Calculated properties

compound  system  functional  remark  E_seg at the most stable site vs. the same site type in bulk RuAl (negative if bound) [eV]
Cu substituting for Ru at the Σ3 (112)[1-10] symmetric tilt grain boundary in CsCl-type RuAl  1.15 solute atoms per nm²  DFT-r2SCAN  not checked against measurements  -0.11